Formula; Space group; Method; Mean density of states in a window of roughly ±0.4 eV centred on E_F [states/eV per atom]
intermetallic Hf6CrPb2; P-62m, no. 189; DFT-r2SCAN; 0.760
titanium molybdenum antimonide (Ti2MoSb); P4/mmm, no. 123; DFT-PBEsol; 0.715